Calculated properties

* WSSe, sheet: GGA-PBEsol (remark: doubtful) E_vac − E_CBM 3.88 eV
* NiO₈I₂, ultrathin sheet: HSEsol E_vac − E_CBM 6.82 eV
* ordered In₀.₅Ga₀.₅S₀.₂₅Se₀.₇₅, ultrathin sheet, +0.75% equibiaxial in-plane strain: GGA-PBEsol (remark: doubtful) E_vac − E_CBM 4.33 eV
* In2Te3, sheet, on the lattice of Sb2Te3: PBE+D3 E_vac − E_CBM 3.96 eV
* InS, sheet: GGA-PBEsol E_vac − E_CBM 4.49 eV
* Sb₂Ge₃O₉, ultrathin sheet, in-plane uniaxial ε = +1%, ⊥ shortest lattice translation: r²SCAN E_vac − E_CBM 2.02 eV
* ordered Hf₀.₅Zr₀.₅Se₂, ultrathin sheet, uniaxial strain εxx = +2%, x ∥ shortest lattice vector: HSE E_vac − E_CBM 4.89 eV
* InGaSe2, sheet: r²SCAN (remark: doubtful) E_vac − E_CBM 4.35 eV
* SnTiS₄, ultrathin sheet, +3% equibiaxial in-plane strain: revPBE E_vac − E_CBM 6.24 eV
* WS₂, ultrathin sheet, +1% equibiaxial in-plane strain: GGA-PBEsol E_vac − E_CBM 3.95 eV
* Sb₆SSe₄Te₄, ultrathin sheet: r²SCAN (remark: doubtful) E_vac − E_CBM 4.58 eV
* ordered Bi₂Te₀.₅Se₂.₅, ultrathin sheet: GGA-PBEsol (remark: doubtful) E_vac − E_CBM 5.11 eV
* ordered GeS₀.₅Se₀.₅, ultrathin sheet, +2% equibiaxial in-plane strain: GGA-PBE (remark: doubtful) E_vac − E_CBM 3.40 eV
* AlCl₃, ultrathin sheet, +3% equibiaxial in-plane strain: GGA-PBEsol E_vac − E_CBM 2.57 eV
* ordered InTe₀.₅Se₀.₅, ultrathin sheet: DFT-LDA (remark: doubtful) E_vac − E_CBM 4.26 eV
* BiSbSe3, sheet: TPSS E_vac − E_CBM 4.96 eV
* Li3InGa2S6, sheet: GGA-PBE E_vac − E_CBM 4.43 eV
* ordered SnS₀.₅Se₀.₅, ultrathin sheet: HSE E_vac − E_CBM 3.09 eV
* MoO₃, ultrathin sheet: GGA-PBE E_vac − E_CBM 6.53 eV
* ordered SnS₀.₅Se₁.₅, ultrathin sheet: HSE06@PBE (remark: doubtful) E_vac − E_CBM 4.99 eV
* HfZrS4, sheet, +0.75% biaxial strain in its plane: GGA-PBE E_vac − E_CBM 5.20 eV
* BiSbTe₃, ultrathin sheet, -3% equibiaxial in-plane strain: PBE+D3(BJ) E_vac − E_CBM 3.72 eV
* ZrSSe, sheet: GGA-PBEsol (remark: doubtful) E_vac − E_CBM 5.20 eV
* PdPtSe₂S₂, ultrathin sheet: r²SCAN (remark: doubtful) E_vac − E_CBM 4.44 eV